Simulation summary

Within rev-vdW-DF2, the band of the Si-O stretch of OH bonded to Si (mixed with the motion of the slab's own bonds; bend of OH bonded to Si; 5 modes per cell) at the reacting site before the step Ta-O-H* + HfCl4 → Ta-O-HfCl3* + HCl (earlier: TaCl5 binds at O-H and loses Cl as HCl, then H2O replaces the grafted group's Cl with OH, releasing HCl (four times)) on α-cristobalite SiO$_2$(101) surface with 4.9 single silanol groups per nm² (1.6 nm² cell) is found to have a bond length averaged over the stretching bonds of 1.639 Å.